compound & symmetry & functional & mean electronic relative permittivity & long-wavelength refractive index (mean over directions) \\
\hline
Rb4AuICl2 & P2/m, No. 10 & DFT-r2SCAN & 2.683 & 1.638 \\